{"formula": "NaNiCrCl6", "sg": "P-31c", "xc": "PBE", "atomic volume [Å3/atom]": 20.7}
{"formula": "CaY2Te4", "sg": "P-3m1", "xc": "HSE06", "calculated direct gap Eg^dir [eV]": 2.35}